Computed values

Ba2Au3Ge in Pmm2, Pd substituting for Au (next to 3 Au), 4.17% Pd by PBEsol → average DOS within approximately ±0.4 eV of the Fermi level 0.515 states/eV per atom
Cd4Ge4As7P in No. 160 by r2SCAN → average DOS within approximately ±0.4 eV of the Fermi level 0.234 states/eV per atom
Pd-Cu-In compound PdCu2In in No. 123, Cu_Pd^0 center, simulation box of 32 atoms by r2SCAN+SOC → average DOS within approximately ±0.4 eV of the Fermi level 0.352 states/eV per atom
Ti2SbS in No. 160, Ge_Sb center, substituted fraction x = 1/16 by r2SCAN+SOC → average DOS within approximately ±0.4 eV of the Fermi level 0.650 states/eV per atom
FeCoP4 (iron cobalt phosphide) in No. 10, v_P^0 center (next to 1 Co, 2 Fe and 1 P), simulation box of 24 atoms by PBEsol → average DOS within approximately ±0.4 eV of the Fermi level 0.349 states/eV per atom, spin polarization ratio near the Fermi energy -1.43 %, net μ_spin per cell 0.738 μ_B, largest atomic spin magnetic moment 0.340 μ_B
Ti4AuInC2 (titanium gold indium carbide) in No. 187 by r2SCAN+SOC → average DOS within approximately ±0.4 eV of the Fermi level 0.555 states/eV per atom
Ti3ZnO in Cmcm, neutral O vacancy, 30-atom cell by BEEF-vdW → average DOS within approximately ±0.4 eV of the Fermi level 0.867 states/eV per atom
Co12HfTiSi8 in P-6m2 by LDA → average DOS within approximately ±0.4 eV of the Fermi level 0.688 states/eV per atom